Si, arsenic in an interstitial position (As$_{i}$) by r2SCAN with HSE06 band edges => emission width at 300 K (electron capture at charge +1) 0.23 eV
Rb2Li2SiO4 in P-1, O vacancy, site 2i at 0.23 0.21 0.9 by HSE06 (remark: further charges may be stable) => transition level above valence band (+2/+1) 2.53 eV, transition level below conduction band (+2/+1) 3.20 eV, transition level above valence band (+1/0) 2.95 eV, transition level below conduction band (+1/0) 2.78 eV